DFT results

We ran r²SCAN+rVV10 on triclinic C7H6BrN3O in P-1, no. 2 and found that its per-atom electron population of the occupied C(2p) states is 2.6, its centre of gravity of the occupied C 2p states with respect to the top of the valence band is -6.03 eV, its per-atom electron population of the occupied H(1s) states is 0.6, its centre of gravity of the occupied H 1s states with respect to the top of the valence band is -6.59 eV, its per-atom electron population of the occupied O(2p) states is 4.7 and its centre of gravity of the occupied O 2p states with respect to the top of the valence band is -4.03 eV. We ran r2SCAN on orthorhombic Ge5Pr2Rh3 in Ibam, no. 72 and found that its per-atom electron population of the occupied Pr(5d) states is 2.3, its E_F-referenced center of mass of the occupied Pr 5d partial DOS is -2.65 eV, its per-atom electron population of the occupied Rh(4d) states is 8.4, its E_F-referenced center of mass of the occupied Rh 4d partial DOS is -2.84 eV, its per-atom electron population of the occupied Ge(4s) states is 1.4 and its E_F-referenced center of mass of the occupied Ge 4s partial DOS is -8.98 eV. When orthorhombic GaPd2Sr2 in Immm, no. 71 is calculated with r2SCAN, the per-atom electron population of the occupied Pd(4d) states is 9.5, the E_F-referenced center of mass of the occupied Pd 4d partial DOS is -3.04 eV, the per-atom electron population of the occupied Ga(4s) states is 1.5, the E_F-referenced center of mass of the occupied Ga 4s partial DOS is -6.20 eV, the per-atom electron population of the occupied Ga(4p) states is 2.6 and the E_F-referenced center of mass of the occupied Ga 4p partial DOS is -2.24 eV. When orthorhombic Ni6ScZr5 in Immm, no. 71 is calculated with r2SCAN, the per-atom electron population of the occupied Sc(3d) states is 1.9, the E_F-referenced center of mass of the occupied Sc 3d partial DOS is -2.28 eV, the per-atom electron population of the occupied Zr(4d) states is 3.2, the E_F-referenced center of mass of the occupied Zr 4d partial DOS is -2.35 eV, the per-atom electron population of the occupied Ni(3d) states is 8.8 and the E_F-referenced center of mass of the occupied Ni 3d partial DOS is -2.18 eV.